## tetragonal P42/nmc Hf0.5Zr0.5O2 co-doped with Sc on 3.12% of cation sites and H on 1.56% of anion sites, cell and ions relaxed to zero stress, single Zr16Hf15ScO63H SQS cell
r2SCAN+rVV10 results
Sc effective coordination number: 6.7
d_mean(Sc), bond length: 2.149 angstrom
Hf effective coordination number: 6.6
d_mean(Hf), bond length: 2.139 angstrom
Zr effective coordination number: 6.7
d_mean(Zr), bond length: 2.154 angstrom

## Sc-doped polar orthorhombic HfO2 (Pca2₁) with Sc on 6.25% of cation sites and charge-compensating vacancies on 1.56% of O sites, coherent with the (111) plane of the polar phase at -1% biaxial strain, in its own most stable orientation, one SQS supercell (Hf30Sc2O63)
r2SCAN+rVV10 results
Sc effective coordination number: 6.3
d_mean(Sc), bond length: 2.128 angstrom
Hf effective coordination number: 6.7
d_mean(Hf), bond length: 2.122 angstrom
O effective coordination number: 3.4
d_mean(O), bond length: 2.121 angstrom